Formula & System & Theory & Shortest central atom–ligand distance d(Pd–C) [Å] & Longest Pd–C distance from the central atom to a ligand [Å] & Internuclear separation R(Pd–P) [Å] & C-Pd-C bond angle [degrees] & Smallest angle between Pd–C and Pd–P bonds at the same Pd atom [degrees] & Largest carbon–palladium–phosphorus bond angle [degrees] \\
\hline
gaseous PdMe2(PMe3) & name: dimethyl(trimethylphosphine)palladium & ωB97X-D3(BJ) & 2.011 & 2.030 & 2.327 & 87 & 93 & 180 \\